rubidium cobalt ruthenium fluoride (RbCoRuF₆) in P1̄, triclinic was studied in r2SCAN+U shifted to the HSE06 gap, where its refractive index n at 11° from [100] (λ = 589 nm) equals 1.58, its refractive index at 589 nm at 37° to the c axis equals 1.58 and its refractive index for 589 nm light polarised at an angle of 59° to the b-axis equals 1.64.

Within r2SCAN shifted to the HSE06 gap, BaB₂Se₆ in Cmce, orthorhombic is found to have a refractive index along the a axis at 589 nm of 2.60, an index of refraction along b at a wavelength of 589 nm of 2.50 and a real part of the refractive index for E ∥ c at 589 nm of 2.56.

Within r2SCAN shifted to the HSE06 gap, Li₃In(AsO₄)₂ in C2/m, monoclinic is found to have an index of refraction along b at a wavelength of 589 nm of 1.77, a refractive index at 589 nm at 22° to the c axis of 1.77 and a refractive index n at 22° from [100] (λ = 589 nm) of 1.81.

GeRuS in Pmn2₁, orthorhombic was studied in r2SCAN shifted to the HSE06 gap, where its refractive index along the a axis at 589 nm equals 4.72, its index of refraction along b at a wavelength of 589 nm equals 5.70 and its real part of the refractive index for E ∥ c at 589 nm equals 5.27.

calcium cobalt manganese oxide (CaCo₂Mn₄O₁₂) in P1, triclinic was studied in r2SCAN+U+rVV10 shifted to the HSE06 gap, where its refractive index n for 589 nm light polarised normal to (001) equals 2.15, its refractive index at 589 nm nearly parallel to a* equals 2.56 and its refractive index for 589 nm light polarised at an angle of 7° to the b-axis equals 2.57.

Within r2SCAN+U shifted to the HSE06 gap, cesium zinc uranium chloride (CsZn₂UCl₈) in R3̄, rhombohedral is found to have a refractive index for 589 nm light polarised normal to the c axis of 1.78 and a real part of the refractive index for E ∥ c at 589 nm of 1.79.

BSeF in C2/m, monoclinic was studied in r2SCAN+rVV10 shifted to the HSE06 gap, where its refractive index at 589 nm at 44° to the c axis equals 1.90, its refractive index n at 43° from [100] (λ = 589 nm) equals 2.07 and its index of refraction along b at a wavelength of 589 nm equals 2.37.

PuClF in P6̄m2, hexagonal was studied in r2SCAN shifted to the HSE06 gap, where its refractive index for 589 nm light polarised normal to the c axis equals 2.29 and its real part of the refractive index for E ∥ c at 589 nm equals 3.74.